Computed values

the reaction RuF* → Ru* + F* on Ru(0001) precovered with 11.8 O per nm², 1.02 nm² cell by harmonic transition-state theory on r2SCAN+rVV10//rev-vdW-DF2 (remark: the same calculation in rev-vdW-DF2 missed its lab check on clean surfaces' barriers) => log10 of the forward rate constant in s⁻¹ at 200 °C 0.2, log10 of the forward rate constant in s⁻¹ at 300 °C 2.3, log10 of the forward rate constant in s⁻¹ at 400 °C 3.7